Simulation summary

K2Ge(OH)6 in R-3; r2SCAN meta-GGA; field gradient Vzz (H): 3.83 ×10²¹ V/m²; field gradient's asymmetry (H): 0.04; quadrupole coupling size (H): 0.265 MHz; highest NQR line (H): 0.201 MHz
Na2RuBr6 in P2_1/c; r2SCAN+rVV10; formation energy: -0.99 eV per atom
BaPtCuIn5 in Imm2; r2SCAN meta-GGA; elastic constant (C11): 98.4 GPa; elastic constant (C12): 48.2 GPa; elastic constant (C13): 32.7 GPa; elastic constant (C22): 120 GPa; elastic constant (C23): 45.0 GPa; elastic constant (C33): 95.2 GPa
Ca2CrF6 in P4_2/mnm; r2SCAN+U; volume: 14.7 Å³ per atom
C10H20O2Si in P-1; r2SCAN+rVV10; elastic constant (C11): 35.4 GPa; elastic constant (C12): 0.9 GPa; elastic constant (C13): 5.3 GPa; elastic constant (C22): 30.1 GPa; elastic constant (C23): 11.5 GPa; elastic constant (C33): 19.4 GPa
CaNi3Sn2 in P63/mmc; r2SCAN meta-GGA; states at the Fermi level per eV per atom of its element (Ca 3d): 0.30; states at the Fermi level per eV per atom of its element (Ni 3d): 0.57; states at the Fermi level per eV per atom of its element (Sn 5s): 0.041; states at the Fermi level per eV per atom of its element (Sn 5p): 0.31
Nb2Cu3Zn in P6_3/mmc; r2SCAN meta-GGA; mean Bader charge (Nb): 0.84 e; mean Bader charge (Cu): -0.48 e; mean Bader charge (Zn): -0.24 e
LuAuS2 in P6_3/mmc; r2SCAN + SOC; valence spin splitting: 0.00 meV; valence spin splitting coefficient α: 0.00 eV Å; conduction spin splitting: 0.00 meV; conduction spin splitting coefficient α: 0.00 eV Å
Nb12RhSn3 in Pmmm; r2SCAN meta-GGA; width of hyperbolic range: 0.00 eV; mean interband ε2 from 800 to 2500 nm: 61
BaAu2In in Pnma; r2SCAN meta-GGA; nearest neighbours (Au–In): 2.78 Å; nearest neighbours (Ba–Au): 3.32 Å
SrLa7Cu4Sn4O24 in Pm; r2SCAN meta-GGA; sizes of spin moments (with spin-orbit coupling, Cu): 0.54 μB
NaCuBr4 in P2_1/c; r2SCAN+rVV10; hole mass (at 15° from the normal to the ab plane): 1.2 m_e; hole mass (at 15° from a): 3.6 m_e; hole mass (along b): 7.0 m_e
RaMoO3 in P4/mmm; r2SCAN+U; sizes of spin moments (with spin-orbit coupling, Mo): 1.10 μB
Y5NiIr4 in P4/mmm; r2SCAN meta-GGA; absorption of a small sphere in water (400 to 700 nm): 24 μm²/μm³; absorption of a small sphere in water (700 to 1350 nm): 5.0 μm²/μm³
Tl6TaCl12 in R-3; r2SCAN+rVV10; net spin moment (with spin-orbit coupling): 0.72 μB per formula unit
Y8RhAu2 in C2/m; r2SCAN meta-GGA; mean Bader basin volume (Y): 20.8 Å³; mean Bader basin volume (Rh): 44.2 Å³; mean Bader basin volume (Au): 42.1 Å³